First-principles data

With r²SCAN+rVV10, we obtain for one Zr atom on free-standing monolayer 1T-PtSe2 with two Se vacancies, one in each face and as close as they can be (at the transition state for passing through) an atom-to-midplane distance of the sheet of 0.38 Å, a Bader charge of Zr of 1.87 e, a site-projected moment of Zr (Hirshfeld scheme) of 0.15 μ_B, a total spin moment of the cell of 2 μ_B, a shortest Zr–Pt interatomic distance of 2.42 Å and a shortest Zr–Se interatomic distance of 2.60 Å.
Calculations on one Sr atom on free-standing monolayer 1H-MoTe2 with two Te vacancies, one in each face and as close as they can be (at the transition state for passing through) with r²SCAN+rVV10 yield an atom-to-midplane distance of the sheet of 2.04 Å, a Bader charge of Sr of 1.41 e, a site-projected moment of Sr (Hirshfeld scheme) of 0.00 μ_B, a total spin moment of the cell of 0.0 μ_B, a shortest Sr–Mo interatomic distance of 3.26 Å and a shortest Sr–Te interatomic distance of 3.33 Å.
With r²SCAN+rVV10, we obtain for single strontium atom on free-standing monolayer 1H-MoS2 with O in place of both S atoms of one column (at its landing site) (remark: this method missed its lab check) an atom-to-midplane distance of the sheet of 3.18 Å.
Calculations on a single In adatom on free-standing pristine monolayer 1H-MoS2 under 4% biaxial tensile strain (at its landing site) with r²SCAN+rVV10 (remark: this method missed its lab check) yield an atom-to-midplane distance of the sheet of 3.65 Å.
With r²SCAN+rVV10, we obtain for one Pb atom on free-standing monolayer 1T-HfSe2 with two Se vacancies, one in each face and as close as they can be (at the transition state for passing through) an atom-to-midplane distance of the sheet of 0.00 Å, a Bader charge of Pb of -0.58 e, a shortest Pb–Hf interatomic distance of 2.70 Å and a sheet distortion energy (E_dist) of 1.20 eV.
With r²SCAN+rVV10, we obtain for one O atom on free-standing graphene with a six-atom hole (one ring) whose 6 rim atoms are replaced by O (where it lands) a distance to the membrane center plane of 1.40 Å, a Bader charge on O of -0.89 e, a magnetic moment of O inside the projector-augmented-wave sphere of 0.00 μ_B, a minimum O(guest)–C(sheet) distance of 1.45 Å, a maximum atomic displacement Δr_max within the membrane of 0.26 Å and a M_tot (spin) of 0.00 μ_B.
Calculations on 1T-HfS2 monolayer, free-standing, with adjacent upper-face and lower-face S vacancies at minimum separation and one Hf atom (at the preferred binding site) with r²SCAN+rVV10 (remark: a site away from the opening is lower) yield an atom-to-midplane distance of the sheet of 0.00 Å, a Bader charge of Hf of 1.53 e, a site-projected moment of Hf (Hirshfeld scheme) of 0.02 μ_B, a total spin moment of the cell of 0.0 μ_B, a shortest Hf–S interatomic distance of 2.43 Å and a nearest-neighbour Hf-Hf distance of 3.06 Å.
With r²SCAN+rVV10, we obtain for one Br atom on free-standing graphene with a Stone-Wales defect (where it lands) a distance to the membrane center plane of 2.69 Å, a Bader charge on Br of -0.33 e, a magnetic moment of Br inside the projector-augmented-wave sphere of 0.00 μ_B, a minimum Br(guest)–C(sheet) distance of 2.24 Å, a maximum atomic displacement Δr_max within the membrane of 0.53 Å and a M_tot (spin) of 0.00 μ_B.
With r²SCAN+rVV10, we obtain for one Pt adatom on free-standing monolayer 1H-MoS2 with one Mo replaced by Re (at the preferred binding site) (remark: a lower state that displaces an atom of the sheet isn't counted) an atom-to-midplane distance of the sheet of 2.79 Å, a Bader charge of Pt of 0.02 e, a site-projected moment of Pt (Hirshfeld scheme) of 0.33 μ_B, a total spin moment of the cell of 1 μ_B, a shortest Pt–S interatomic distance of 2.27 Å and a shortest Pt–Re interatomic distance of 2.81 Å.
With r²SCAN+rVV10, we obtain for single Sr atom on freestanding 1H-WS2 monolayer with two adjacent S column vacancies (four S atoms missing) (at its landing site) (remark: this method missed its lab check) an atom-to-midplane distance of the sheet of 2.78 Å.
Calculations on Nb adatom on free-standing 1L 1H-MoSe2 with a MoSe6 nanopore (one Mo and all six Se bonded to it absent) (at its landing site) with r²SCAN+rVV10 (remark: this method missed its lab check) yield an atom-to-midplane distance of the sheet of 0.61 Å.
With r²SCAN+rVV10, we obtain for single Zr atom on free-standing ML 1H-MoTe2 with one empty Te column (at its landing site) (remark: this method missed its lab check) an atom-to-midplane distance of the sheet of 1.97 Å.
Calculations on one Re atom on free-standing monolayer 1T-ZrS2 with two S vacancies, one in each face and as close as they can be (where it lands) with r²SCAN+rVV10 (remark: this method missed its lab check) yield an atom-to-midplane distance of the sheet of 1.57 Å.